Computed values

We ran r2SCAN+rVV10 on the reaction N-H* + Sn(NMe2)4 → N-Sn(NMe2)3* + HNMe2 (first ligand exchange) on Si(100)-(2×1), with one NH2 and one H on each dimer, and every NH2 on the same side of the row (1.18 nm² cell) and found that its H-N distance at the transition state (a bond that the reaction forms) is 1.31 Å, its Sn-N distance at the transition state (a bond that the reaction forms) is 2.40 Å, its N-H distance at the transition state (a bond that the reaction breaks) is 1.31 Å, its Sn-N distance at the transition state (a bond that the reaction breaks) is 2.15 Å and its lower bound on the transition state's imaginary frequency is 1222 cm-1.